First-principles data

compound, space group, functional, abs(C_Q) for Ru [MHz], highest pure quadrupole resonance frequency of ruthenium [MHz]
La₂RuPt₃Ge₄, P4̄m2, r²SCAN, 46.7, 14.0